FeNiPBr (space group P3m1) by DFT-LDA => magnetic moment 0.1 μB/atom
vanadium aluminum carbide MAX phase (space group #194), +2% axial strain in the [0001] direction by r²SCAN => density of states within about 0.2 eV of the Fermi level 0.545 states/eV per atom, energy relative to the unstrained cell 4.346 meV/atom, uniaxial stress, positive in tension 5.836 GPa